Calculated properties

| Crystal | Theory | Remark | Gibbs adsorption energy within the harmonic approximation at 200 °C and 10 Pa [eV] | Gibbs adsorption energy within the harmonic approximation at 300 °C and 10 Pa [eV] | Gibbs adsorption energy within the harmonic approximation at 400 °C and 10 Pa [eV] |
|---|---|---|---|---|---|
| CHCCCH/Rh(100) adsorption system | r2SCAN+rVV10//rev-vdW-DF2 | the same calculation in rev-vdW-DF2 missed its lab check on binding energies | -4.23 | -3.95 | -3.66 |
| SiH3I adsorbed on Si-terminated Mo5Si3(110) | rev-vdW-DF2 | this method missed its lab check on binding energies; some starts fell apart, so it may be short-lived | -0.17 | 0.08 | 0.34 |